Compound & Symmetry & System & Method & Remark & Result \\
\hline
Cu2CdGeS2Se2 & C2 & - & r2SCAN & - & frequency of the lowest Γ-point optical mode (negative values denote imaginary frequencies) 53.74 cm-1 \\
Pd₇In & Fm3̄m & - & PBEsol & - & frequency of the lowest Γ-point optical mode (negative values denote imaginary frequencies) 97.76 cm-1; λ 0.243; electron MFP at room temperature 7.301 nm \\
BaPdGaSi₂ & I4mm & - & PET-OMAD-S (machine-learned potential) & - & C44 46.53 GPa; Voigt-Reuss-Hill Poisson ratio ν_VRH 0.279; longitudinal sound speed in the polycrystalline material 4.545 km/s; shear sound speed (polycrystalline) 2.516 km/s; Debye characteristic temperature from elastic data 306.8 K \\
ZrFe₄Au & F4̄3m & -1% equibiaxial strain in (001) & r2SCAN & without LO-TO splitting & highest-frequency Γ mode without LO–TO splitting 363 cm-1 \\